When Pd4PtSe [C2/m] is calculated with PBEsol, the average Se-site bond length (12 nearest neighbors) is 2.797 Å.